Task: estimate the r2SCAN result for Ta2GeC (space group R3m).
Answer: reflectance dip wavelength 460 nm and R_min at the reflectivity dip 46 %

Q: What does r2SCAN give for TiRhPdIn (space group I-4m2)?
A: The reflectance dip wavelength is 510 nm and the R_min at the reflectivity dip is 49 %.

Q: What does r2SCAN give for Sr5Ag4In (space group P4/mmm)?
A: The reflectance dip wavelength is 560 nm and the R_min at the reflectivity dip is 43 %.

Task: estimate the r2SCAN result for Ba2HfNbN4 (space group P4mm).
Answer: reflectance dip wavelength 650 nm and R_min at the reflectivity dip 11 %

Q: What does r²SCAN+rVV10 give for In15SnBi4 (space group P4/mmm)?
A: The reflectance dip wavelength is 610 nm and the R_min at the reflectivity dip is 79 %.

Q: What does r2SCAN give for LaY3Al4 (space group P4/mmm)?
A: The reflectance dip wavelength is 500 nm and the R_min at the reflectivity dip is 59 %.

Task: estimate the r2SCAN result for YHfRh (space group Pnma).
Answer: reflectance dip wavelength 500 nm and R_min at the reflectivity dip 41 %

Q: What does r2SCAN give for LaPtTl (space group P-62m)?
A: The reflectance dip wavelength is 430 nm and the R_min at the reflectivity dip is 41 %.